First-principles data

Crystal & Space group & Case & Method & Remark & Result \\
\hline
Pd6MnTa & P4/mmm & - & OFR2 & - & density of states within about 0.2 eV of the Fermi level 0.338 states/eV per atom; spin polarisation near the Fermi level 26.25 %; largest spin moment on one atom 4.074 μB \\
Au4HfScSi2 & Amm2 & -0.8% biaxial strain parallel to (001) & r2SCAN+SOC & - & density of states within about 0.2 eV of the Fermi level 0.261 states/eV per atom \\
TaHf & Pm-3m & -0.75% biaxial strain parallel to (001) & r2SCAN-L & - & density of states within about 0.2 eV of the Fermi level 1.894 states/eV per atom; mean Fermi velocity 4.126 10⁵ m/s; energy relative to the unstrained cell -2.095 meV/atom; mean in-plane stress, positive in tension 0.707 GPa \\
Pt5Fe3Mn2 & P4/mmm & - & PBEsol & not the ground state & density of states within about 0.2 eV of the Fermi level 0.770 states/eV per atom; spin polarisation near the Fermi level -20.90 %; shear modulus (Hill average) 94.59 GPa; Young's modulus (Hill average) 246.5 GPa; elastic constant C11 371.5 GPa; elastic constant C12 74.50 GPa \\
IrK2Cl2Br4 & I4/mmm & - & PBEsol & - & density of states within about 0.2 eV of the Fermi level 0.754 states/eV per atom \\
VAu & P21/m & - & PBEsol & doubtful: the k-mesh, or the interpolation on it, may be too coarse & density of states within about 0.2 eV of the Fermi level 0.778 states/eV per atom \\
Zn3Ta2Zr & P4/mmm & - & LDA & - & density of states within about 0.2 eV of the Fermi level 0.485 states/eV per atom \\
MoFe3Nb2 & R-3m & - & r2SCAN+rVV10 & - & density of states within about 0.2 eV of the Fermi level 1.240 states/eV per atom \\